Calculated properties

Formula & Space group & Method & ε_∞ & expt. \\
\hline
FeO & C2/c & HSE06, on the structure from r2SCAN+U & 4.90 & FeO (Fm-3m): electronic permittivity = 11.13 (298 K, IR reflectivity) \\
Bi17W3O34 & P1 & HSE06, on the structure from r2SCAN+U & 5.24 & - \\